Calculated properties

According to mBJ, GeSi3C4 [P3m1] has a theoretical largest Eg near the Fermi energy of 2.862 eV and a theoretical HOMO-LUMO energy gap ΔEHL of 2.862 eV.

According to HSE06, ordered SrSe0.5S0.5 [P4/nmm, #129] has a theoretical largest Eg near the Fermi energy of 3.136 eV and a theoretical HOMO-LUMO energy gap ΔEHL of 3.136 eV.

At the HSE06 level, ordered K2NaAlAs1.5P0.5 [P1, #1] shows a theoretical largest Eg near the Fermi energy of 1.850 eV and a theoretical HOMO-LUMO energy gap ΔEHL of 1.850 eV.

According to r²SCAN+D3(BJ), substitutional Pb on the Sb site in BiSSbTe2 [R3m, #160] (1 in every 7 substituted) has a theoretical largest Eg near the Fermi energy of 0.489 eV and a theoretical HOMO-LUMO energy gap ΔEHL of 0.000 eV.

According to PBEsol, neutral Mg on the Ga site in spinel Ga2MgO4 [Fd-3m, #227] (28-atom simulation cell) has a theoretical largest Eg near the Fermi energy of 3.507 eV and a theoretical HOMO-LUMO energy gap ΔEHL of 0.000 eV.

According to PBE0, Ge7Si4Sn [P3m1, #156] has a theoretical largest Eg near the Fermi energy of 0.845 eV and a theoretical HOMO-LUMO energy gap ΔEHL of 0.845 eV.

According to PBEsol, a neutral O vacancy defect (next to 1 W) in ordered PbMo0.5W0.5O4 [I-4, #82] (24-atom simulation cell) has a theoretical largest Eg near the Fermi energy of 1.569 eV and a theoretical HOMO-LUMO energy gap ΔEHL of 1.032 eV.

According to r2SCAN, substitutional Cl on the O site (3-fold site) in O3SnSr [Imma, #74] (1 in every 24 substituted) has a theoretical largest Eg near the Fermi energy of 2.044 eV and a theoretical HOMO-LUMO energy gap ΔEHL of 0.000 eV. Experiment gives undoped O3SnSr (Pnma) a band gap of 3.93 eV.

At the PBE level, a neutral native O interstitial in Ba2LaNbO6 [C2/m, #12] (30-atom simulation cell) shows a theoretical largest Eg near the Fermi energy of 3.047 eV and a theoretical HOMO-LUMO energy gap ΔEHL of 3.047 eV.

At the PBE level, substitutional Si on the Ga site in ordered Ga0.5Al0.5BN2 [P3m1, #156] (1 in every 4 substituted) shows a theoretical largest Eg near the Fermi energy of 3.844 eV and a theoretical HOMO-LUMO energy gap ΔEHL of 0.000 eV.

At the HSE03 level, Sn substituting for Pb in ScPb2TaO6 [Pmm2] (1 in 8) shows a theoretical largest Eg near the Fermi energy of 3.089 eV and a theoretical HOMO-LUMO energy gap ΔEHL of 3.089 eV.

At the PBE level, substitutional In on the Ga site in CuPt-ordered Ga0.5Al0.5As (1 in every 7 substituted) shows a theoretical largest Eg near the Fermi energy of 0.668 eV and a theoretical HOMO-LUMO energy gap ΔEHL of 0.668 eV.